Calculated properties

Crystal; Case; Method; Remark; Initial-state contribution to the Zn 1s binding energy shift from the average over Zn atoms in the defect-free film [eV]
low-density a-InGaZnO₄ (ρ = 4.75 g/cm³); "Zn atom (neighbours O at 1.88, 1.98, 2.00 and 2.08 Å; nearest metal Ga at 2.87 Å), defect-free, quenched sample 7"; r2SCAN; "not checked against measurements; a learned potential made the glass"; -0.24